DFT results

DD-RSH-CAM+SOC run on HfPt2S3Se3 (#156) finished: theoretical smallest direct gap = 1.416 eV